DFT results

r²SCAN on HSE06 geometries gives the carbon-fluorine pair (C$_{O}$–F$_{O}$) in m-hafnia (charge +2, spin 1/2, on the O site with 3 Hf at a mean 2.08 Å and the O site with 3 Hf at a mean 2.08 Å, about C1 symmetry, nucleus: O with 4 Hf at 2.12 to 2.25 Å, 3.19 Å from the atom with the most spin) (remark: in a test radical the isotropic part was over 25% off the all-electron value) an isotropic hyperfine interaction with the oxygen-17 nucleus of -7.60 MHz and a ¹⁷O anisotropic HFCC A$_{aniso}$ (A∥ = A$_{iso}$ + 2A_aniso) of -2.41 MHz.